With r2SCAN, we obtain for AlGaN2 in P3m1 (1 + 1 superlattice) a D_calc of 4.752 g/cm³, an average distance from each atom to its closest neighbor of 1.906 Å, a lattice parameter a of 3.143 Å, a unit cell dimension c of 5.093 Å, an avg. distance from Al to its 4 NNs of 1.901 Å and an avg. distance from Ga to its 4 NNs of 1.940 Å.
With r2SCAN, we obtain for Fe3Si in Fm-3m (-1.6% uniaxial strain along [001]) a D_calc of 7.304 g/cm³, an average distance from each atom to its closest neighbor of 2.436 Å, a shortest Si–neighbor distance in the first coordination shell of 2.436 Å, a longest Si bond length in the first coordination shell of 2.436 Å and an avg. transverse strain εT of 0.776 %. When unstrained Fe3Si (Fm-3m) is measured, the density is 7.191 g/cm³ (single crystal, 293 K).
With r2SCAN, we obtain for LiGaSn2O6 in R3 a D_calc of 6.264 g/cm³, an average distance from each atom to its closest neighbor of 1.971 Å, a lattice parameter a of 5.179 Å, a unit cell dimension c of 14.04 Å and an average distance from the Ga site to its 6 nearest neighbors of 2.002 Å.
Calculations on KLiBe2As2 in P-3m1 with r2SCAN yield a D_calc of 3.143 g/cm³, an average distance from each atom to its closest neighbor of 2.512 Å, a lattice parameter a of 3.823 Å, a unit cell dimension c of 8.930 Å and an average distance from the As site to its 3 nearest neighbors of 2.210 Å.
Calculations on KAg2Cu3P2 in R-3m with r2SCAN yield a D_calc of 5.568 g/cm³, an average distance from each atom to its closest neighbor of 2.559 Å, a lattice parameter a of 4.880 Å, a unit cell dimension c of 22.01 Å and an average distance from the Ag site to its 14 nearest neighbors of 3.090 Å.
With r2SCAN, we obtain for GeSi6C7 in R3m a D_calc of 3.655 g/cm³, an average distance from each atom to its closest neighbor of 1.891 Å, a lattice parameter a of 3.100 Å, a unit cell dimension c of 53.25 Å and an average distance from the Ge site to its 4 nearest neighbors of 1.939 Å.
With r2SCAN, we obtain for ordered Hf0.5Zr1.5Zn in P4mm a D_calc of 7.990 g/cm³, an average distance from each atom to its closest neighbor of 2.911 Å, a lattice parameter a of 3.273 Å, a unit cell dimension c of 11.31 Å and an average distance from the Zn site to its 12 nearest neighbors of 3.034 Å.
With r2SCAN, we obtain for CdZn2Ga in P4/mmm a D_calc of 7.327 g/cm³, an average distance from each atom to its closest neighbor of 2.557 Å, a lattice parameter a of 3.698 Å, a unit cell dimension c of 5.185 Å and an average distance from the Cd site to its 10 nearest neighbors of 2.866 Å.
Calculations on CGeSi4 in P3m1 with r2SCAN yield a D_calc of 3.157 g/cm³, an average distance from each atom to its closest neighbor of 2.140 Å, a lattice parameter a of 3.643 Å, a unit cell dimension c of 18.03 Å and an average distance from the C site to its 4 nearest neighbors of 2.114 Å.
With r2SCAN, we obtain for Al2AsBi in R3m a D_calc of 5.141 g/cm³, an average distance from each atom to its closest neighbor of 2.555 Å, a lattice parameter a of 4.251 Å, a unit cell dimension c of 41.83 Å and an average distance from the Bi site to its 4 nearest neighbors of 2.684 Å.
With HSE06, we obtain for CuAgZnSiSTe3 in P1 a D_calc of 5.421 g/cm³, an average distance from each atom to its closest neighbor of 2.405 Å, a lattice parameter a of 5.868 Å, a unit cell dimension b of 5.910 Å, a unit cell dimension c of 7.237 Å and an avg. distance from Cu to its 4 NNs of 2.533 Å.
With PBEsol, we obtain for NaLaSn2O6 in R3 a D_calc of 6.411 g/cm³, an average distance from each atom to its closest neighbor of 2.114 Å, a lattice parameter a of 5.681 Å, a unit cell dimension c of 13.77 Å and an average distance from the Sn site to its 6 nearest neighbors of 2.060 Å.
Calculations on CuAgSe4O10 in P-1 with r²SCAN+D3(BJ) yield a D_calc of 4.621 g/cm³, an average distance from each atom to its closest neighbor of 1.737 Å, a lattice parameter a of 5.288 Å, a unit cell dimension b of 6.671 Å, a unit cell dimension c of 7.606 Å and an avg. distance from Ag to its 4 NNs of 2.131 Å.
Calculations on sellaite (MgF2) (Pnnm starting model) with r2SCAN yield a D_calc of 3.215 g/cm³, an average distance from each atom to its closest neighbor of 1.972 Å, a lattice parameter a of 4.605 Å, a unit cell dimension c of 3.035 Å and a shortest interatomic distance involving Mg of 1.972 Å. When it is measured, the density is 3.177 g/cm³ (tetragonal, single crystal, 298 K) and a = 4.62 Å (tP6).
With r2SCAN, we obtain for SrLiO2 in P4/mmm a D_calc of 3.974 g/cm³, an average distance from each atom to its closest neighbor of 2.120 Å, a lattice parameter a of 3.915 Å, a unit cell dimension c of 3.451 Å and an average distance from the Li site to its 4 nearest neighbors of 1.957 Å.
Calculations on ordered Ba0.25Sr0.75Cl2 in Pm-3m with r2SCAN yield a D_calc of 3.194 g/cm³, an average distance from each atom to its closest neighbor of 3.054 Å, a lattice parameter a of 7.084 Å, an avg. distance from Sr to its 8 NNs of 3.047 Å and an avg. distance from Ba to its 8 NNs of 3.129 Å.
Calculations on MoGe2C3 in P3m1 with r2SCAN yield a D_calc of 6.242 g/cm³, an average distance from each atom to its closest neighbor of 1.985 Å, a lattice parameter a of 3.204 Å, a unit cell dimension c of 8.294 Å and an average distance from the Ge site to its 4 nearest neighbors of 1.977 Å.
Calculations on Na2LiMoF6 in Fm-3m with HSE06 yield a D_calc of 3.403 g/cm³, an average distance from each atom to its closest neighbor of 2.151 Å, a lattice parameter a of 8.005 Å and an average distance from the Na site to its 12 nearest neighbors of 2.830 Å.
Calculations on Zn4Pb2Se4TeS in Cm with r2SCAN yield a D_calc of 5.709 g/cm³, an average distance from each atom to its closest neighbor of 2.493 Å, a lattice parameter a of 15.19 Å, a unit cell dimension b of 4.025 Å, a unit cell dimension c of 12.20 Å and a ∠(a, c) of the conventional cell of 116.1 °.
Calculations on ordered Mg0.5Zn0.5O in P4/mmm (3:3 superlattice) with r2SCAN yield a D_calc of 5.303 g/cm³, an average distance from each atom to its closest neighbor of 2.102 Å, a lattice parameter a of 2.996 Å, a unit cell dimension c of 12.73 Å, an avg. distance from Mg to its 6 NNs of 2.110 Å and an avg. distance from Zn to its 6 NNs of 2.129 Å.
With r2SCAN, we obtain for HfSnS4 in Cmmm a D_calc of 5.158 g/cm³, an average distance from each atom to its closest neighbor of 2.506 Å, a lattice parameter a of 8.496 Å, a unit cell dimension b of 8.621 Å, a unit cell dimension c of 3.740 Å and an average distance from the S site to its 3 nearest neighbors of 2.541 Å.
With r2SCAN, we obtain for VRu3 in Pmm2 a D_calc of 10.94 g/cm³, an average distance from each atom to its closest neighbor of 2.608 Å, a lattice parameter a of 2.754 Å, a unit cell dimension b of 4.241 Å, a unit cell dimension c of 4.602 Å and an average distance from the V site to its 12 nearest neighbors of 2.666 Å.
With r2SCAN, we obtain for Y8Si5C in I-4 a D_calc of 4.394 g/cm³, an average distance from each atom to its closest neighbor of 2.735 Å, a lattice parameter a of 8.583 Å, a unit cell dimension c of 8.861 Å and an average distance from the Y site to its first coordination shell of 3.130 Å.
Calculations on CsYTlInI6 in R3 with r2SCAN yield a D_calc of 4.318 g/cm³, an average distance from each atom to its closest neighbor of 3.200 Å, a lattice parameter a of 8.651 Å, a unit cell dimension c of 23.18 Å, an avg. distance from Tl to its 6 NNs of 3.514 Å and an avg. distance from In to its 6 NNs of 3.469 Å.
Calculations on Fr2Rb4IBr5 in C2/m with r2SCAN yield a D_calc of 3.923 g/cm³, an average distance from each atom to its closest neighbor of 3.533 Å, a lattice parameter a of 26.51 Å, a unit cell dimension b of 5.065 Å, a unit cell dimension c of 8.781 Å and a ∠(a, c) of the conventional cell of 109.3 °.
Calculations on Zr3ScIn2Al2 in I4mm with r2SCAN yield a D_calc of 6.080 g/cm³, an average distance from each atom to its closest neighbor of 2.987 Å, a lattice parameter a of 4.343 Å, a unit cell dimension c of 17.44 Å, an avg. distance from Zr to its 12 NNs of 3.078 Å and an avg. distance from Sc to its 12 NNs of 3.073 Å.
Calculations on Ga4SnSb2S in I-42m with r2SCAN yield a D_calc of 5.194 g/cm³, an average distance from each atom to its closest neighbor of 2.539 Å, a lattice parameter a of 5.996 Å, a unit cell dimension c of 11.97 Å and an average distance from the S site to its 4 nearest neighbors of 2.481 Å.
With r2SCAN, we obtain for Na3AlAsP in C2/m a D_calc of 2.409 g/cm³, an average distance from each atom to its closest neighbor of 2.664 Å, a lattice parameter a of 15.00 Å, a unit cell dimension b of 6.089 Å, a unit cell dimension c of 6.822 Å and a ∠(a, c) of the conventional cell of 116.7 °.
With HSE06, we obtain for Cd6Te4SSe in Cm a D_calc of 5.535 g/cm³, an average distance from each atom to its closest neighbor of 2.680 Å, a lattice parameter a of 7.797 Å, a unit cell dimension b of 13.53 Å, a unit cell dimension c of 7.369 Å and a ∠(a, c) of the conventional cell of 90.00 °.
Calculations on ordered Mg0.75Hg0.25Se in R-3m with PBEsol yield a D_calc of 5.807 g/cm³, an average distance from each atom to its closest neighbor of 2.748 Å, a lattice parameter a of 3.907 Å, a unit cell dimension c of 38.25 Å and an average distance from the Hg site to its 6 nearest neighbors of 2.834 Å.
Calculations on HfCu4ZnAl2 in P4/mmm with r2SCAN yield a D_calc of 8.284 g/cm³, an average distance from each atom to its closest neighbor of 2.588 Å, a lattice parameter a of 4.104 Å, a unit cell dimension c of 6.571 Å and an average distance from the Hf site to its 12 nearest neighbors of 2.778 Å.
Calculations on MnAlSi in I4/mmm with r2SCAN yield a D_calc of 4.553 g/cm³, an average distance from each atom to its closest neighbor of 2.413 Å, a lattice parameter a of 2.930 Å, a unit cell dimension c of 18.70 Å and an average distance from the Al site to its 10 nearest neighbors of 2.737 Å.